HSE run on Pb4GeSn3 [No. 215] finished: volume = 37 Å³/atom
GGA-PBEsol run on Zn2Ca2SeS3 [No. 5] finished: volume = 22 Å³/atom
HSE run on Ti3MoCuNi [I4/mmm], -1% biaxial strain in the (110) plane finished: volume = 14 Å³/atom
GGA-PBEsol run on GaAl3N3P [Amm2], at 3 GPa finished: volume = 13 Å³/atom
r²SCAN run on Mo4W3Ta [No. 47] finished: volume = 16 Å³/atom
GGA-PBEsol run on SnZnNb4C2 [No. 187] finished: volume = 15 Å³/atom
r²SCAN run on Tl2Fr2I3Br [No. 6] finished: volume = 50 Å³/atom
r²SCAN run on Bi2ZrHf3P2 [No. 156] finished: volume = 21 Å³/atom